Calculated properties

Within DFT (LDA), cadmium substituting for magnesium (site 2 of 2) in hexagonal Al1 Mg6 Sn1 (P-6m2, hexagonal) (1 in 18) (remark: doubtful: it includes the strain energy of another functional's geometry) is found to have a substitution energy of 0.05 eV. Boron substituting for nitrogen (next to 3 Mo and 3 W) in trigonal ordered W0.25Mo0.75N (P-3m1, trigonal) (1 in 16) was studied in PET-OMat-S (machine-learned potential), where its substitution energy equals 0.20 eV. Zinc substituting for gallium in tetragonal Ga1 N3 Sc2 (I4/mmm, tetragonal) (1 in 5) was studied in vdW-DF-cx (remark: doubtful: it includes the strain energy of another functional's geometry), where its substitution energy equals 1.00 eV. Tin substituting for silicon in FeB-type TiSi (1 in 16) was studied in DFT-PBE (remark: doubtful: it includes the strain energy of another functional's geometry), where its substitution energy equals 2.20 eV. Al substituting for Ge in GeSi2N4 (Imma) (1 in 4) was studied in optB88-vdW (remark: doubtful: it includes the strain energy of another functional's geometry), where its substitution energy equals -2.32 eV. Sulfur substituting for selenium in B1 SrSe (1 in 16) was studied in PET-OMat-S+D3(BJ) (machine-learned potential), where its substitution energy equals -0.34 eV. Silicon substituting for germanium in cubic C7 Ge1 (P-43m, cubic) (1 in 8) was studied in DFT (LDA) (remark: doubtful), where its substitution energy equals -2.09 eV. Tin substituting for titanium in β-TiBr3 (P6_3/mcm, hexagonal) (1 in 6) was studied in PBE+D3(BJ), where its substitution energy equals 2.04 eV. Tungsten substituting for niobium in trigonal Nb1 S1 Se1 (P-3m1, trigonal) (1 in 8) was studied in rev-vdW-DF2, where its substitution energy equals 0.94 eV. Zinc substituting for aluminum in tetragonal ordered Ti3In0.5Al0.5C (P4/mmm, tetragonal) (1 in 4) was studied in DFT-r2SCAN, where its substitution energy equals 0.45 eV. Within DFT-r2SCAN, tellurium substituting for chlorine in orthorhombic CaCl2 (Pnnm, orthorhombic) (1 in 16) is found to have a substitution energy of 3.59 eV. Within PET-OMAD-S (machine-learned potential), bismuth substituting for hafnium in trigonal Hf1 Te2 (P-3m1, trigonal) (1 in 9) (remark: doubtful: it includes the strain energy of another functional's geometry) is found to have a substitution energy of 2.52 eV. Fluorine substituting for nitrogen (site 3 of 3) in triclinic C1 N2 Ti3 (P-1, triclinic) (1 in 12) was studied in DFT-PBEsol, where its substitution energy equals -0.57 eV. Within DFT-PBE, sulfur substituting for phosphorus (next to 3 Ta and 3 W) in trigonal Mo1 P3 Ta1 W1 (P3m1, trigonal) (1 in 12) is found to have a substitution energy of 0.63 eV. Within DFT-PBEsol, tin substituting for antimony in marcasite-type RuSb2 (1 in 16) is found to have a substitution energy of 0.51 eV. Within PET-OMAD-S (machine-learned potential), Ge substituting for Si in Li15Si4 (I-43d) (1 in 8) is found to have a substitution energy of -0.44 eV. Bromine substituting for tellurium in trigonal Pt1 Se1 Te1 (P3m1, trigonal) (1 in 9) was studied in DFT-PBEsol, where its substitution energy equals 0.55 eV. Sodium substituting for potassium (16-fold site) in orthorhombic ordered K0.75Li0.25Ge (Pnma, orthorhombic) (1 in 12) was studied in MACE-MPA-0 (machine-learned potential), where its substitution energy equals 0.39 eV. B substituting for Si (site 7 of 8) in SiGe (P21) (1 in 16) was studied in DFT-r2SCAN (remark: doubtful), where its substitution energy equals 0.87 eV. Tin substituting for arsenic in cubic Ag3 As1 O4 (P-43n, cubic) (1 in 4) was studied in DFT-PBEsol (remark: doubtful: it includes the strain energy of another functional's geometry), where its substitution energy equals 0.29 eV. Within r2SCAN+rVV10, Sb substituting for Te (site 4 of 4) in Mo4SSe3Te4 (P3m1) (1 in 12) is found to have a substitution energy of 1.15 eV. Antimony substituting for magnesium in antifluorite Mg2Si (1 in 32) was studied in DFT-PBE (remark: doubtful: it includes the strain energy of another functional's geometry), where its substitution energy equals 1.54 eV. Within RPBE, scandium substituting for yttrium in a sheet of C1 I1 Y1 (1 in 8) (remark: doubtful: it includes the strain energy of another functional's geometry) is found to have a substitution energy of 0.48 eV. Within SevenNet-0 (machine-learned potential), arsenic substituting for tellurium (next to 1 Mo and 2 W) in orthorhombic ordered W0.75Mo0.25SeTe (Pmm2, orthorhombic) (1 in 8) (remark: doubtful: it includes the strain energy of another functional's geometry) is found to have a substitution energy of 0.39 eV.